Calculated properties

## Zr2N2O in I4/mmm
PBEsol results
polycrystalline shear modulus in the Voigt-Reuss-Hill approximation: 38.90 GPa
polycrystalline Young's modulus (Hill): 107.8 GPa
elastic tensor component C11: 190.2 GPa
elastic tensor component C12: 131.0 GPa
elastic tensor component C13: 127.6 GPa

## RuTi3 in Cmcm
HSE06 results
frequency of the lowest Γ-point optical mode (negative values denote imaginary frequencies): 139.3 cm-1

## In2Al3As4Bi in R3m
PBEsol results
V/N: 26.6 Å^3/atom

## AuVNb2 in P4/mmm
r2SCAN results
V/N: 16.7 Å^3/atom

## Li2NaN in I-4m2
MACE-MPA-0 (machine-learned potential) results
enthalpy of formation: -0.16 eV atom⁻¹

## ScIn3Se6 in R3m
PET-OMat-S+D3(BJ) (machine-learned potential) results
frequency of the lowest Γ-point optical mode (negative values denote imaginary frequencies): -59.68 cm-1

## Pt4Mo in I4/m
HSE06 results
electronic density of states near the Fermi level (within about 0.2 eV): 0.649 states/eV per atom

## Ta4Nb3 in R-3m
PET-OMAD-S (machine-learned potential) results
V/N: 17.6 Å^3/atom

## PbMn in P2_13
r2SCAN results
crystal density: 9.740 g cm⁻³
mean distance to the closest neighbouring atom: 2.958 Å
unit-cell parameter a: 5.633 Å
Pb-site bond length averaged over the 13 nearest neighbours: 3.236 Å

## NiNb in P4/mmm
PET-OMat-S (machine-learned potential) results
elastic tensor component C44: 100.5 GPa
Poisson's ratio (Voigt–Reuss–Hill average): 0.366
longitudinal sound velocity vl (polycrystalline): 5.320 km s⁻¹
polycrystalline transverse sound velocity: 2.444 km s⁻¹
Debye temperature ΘD from the average sound velocity: 337.3 K

## ordered In0.2Al0.8N in R-3m, +1.6% biaxial strain in the (0001) plane
PBEsol results
remark: without LO-TO splitting
highest Γ-point phonon frequency: 760 cm-1

## GaAl2BN4 in I-4, -3% biaxial strain in the (001) plane
PET-MAD-S 1.6 (machine-learned potential) results
strain energy per atom: 20.52 meV per atom
mean in-plane normal stress in the tension-positive convention: -12.30 GPa

## NiMgP in P6_3/mmc
MS-B86bl results
electronic density of states near the Fermi level (within about 0.2 eV): 0.543 states/eV per atom

## Co2LiNaO4 in R-3m, 2 + 2 superlattice
r2SCAN results
crystal density: 5.109 g cm⁻³
mean distance to the closest neighbouring atom: 1.991 Å
unit-cell parameter a: 2.846 Å
lattice parameter c: 58.89 Å
mean interatomic distance between lithium and its 6 nearest neighbouring atoms: 2.098 Å
mean interatomic distance between sodium and its 6 nearest neighbouring atoms: 2.296 Å

## SnIrSc in F-43m
PET-OMAD-S (machine-learned potential) results
polycrystalline shear modulus in the Voigt-Reuss-Hill approximation: 26.76 GPa
polycrystalline Young's modulus (Hill): 74.77 GPa
elastic tensor component C11: 171.5 GPa
elastic tensor component C12: 96.21 GPa
elastic tensor component C44: 21.24 GPa
Poisson's ratio (Voigt–Reuss–Hill average): 0.397

## Pd2PtMg in P4/mmm, -2% biaxial strain in the (001) plane
LAK results
electronic density of states near the Fermi level (within about 0.2 eV): 0.928 states/eV per atom
mean magnitude of the group velocity on the Fermi surface: 3.926 10⁵ m/s

## MgGeN2 in R-3m
PET-OMAD-S (machine-learned potential) results
Debye temperature ΘD from the average sound velocity: 818.6 K

## zinc-blende BeSe, -0.8% biaxial strain in the (110) plane
GFN1-xTB (tight binding) results
V/N: 16.8 Å^3/atom

## NbZr3C2N2 in P-6m2
PET-OMAD-S (machine-learned potential) results
elastic tensor component C44: 132.1 GPa
Poisson's ratio (Voigt–Reuss–Hill average): 0.240
longitudinal sound velocity vl (polycrystalline): 7.660 km s⁻¹
polycrystalline transverse sound velocity: 4.478 km s⁻¹
Debye temperature ΘD from the average sound velocity: 650.3 K

## Ru2GeAl in P4/mmm
LDA results
electronic density of states near the Fermi level (within about 0.2 eV): 0.482 states/eV per atom
mean magnitude of the group velocity on the Fermi surface: 4.883 10⁵ m/s

## ScGe2 in Cmcm, +3.6% uniaxial strain along [001]
PET-OMAD-S (machine-learned potential) results
V/N: 18.0 Å^3/atom

## Eu2Fe4AsP3 in Amm2, on the lattice of Eu2Pd4AsP3
PET-OMat-S (machine-learned potential) results
remark: without LO-TO splitting
highest Γ-point phonon frequency: 314 cm-1

## Al2ZnZr3 in P4/mmm
PBEsol results
electrical resistivity at 300 K: 33.0 μΩ cm

## Pt2ZrSr in P4/mmm
r2SCAN results
V/N: 21.8 Å^3/atom